Computed values

## cyclo[CH2CH2CH2CH2CH2] adsorbed on Ir(100)
rev-vdW-DF2 results
ΔZPVE on adsorption: -0.1 eV
q_ads (Bader): 0.09 e
ΔWF on adsorption, 1.19 nm² per adsorbate: -0.74 eV
wavenumber of the stiffest harmonic adsorbate mode: 3003 cm-1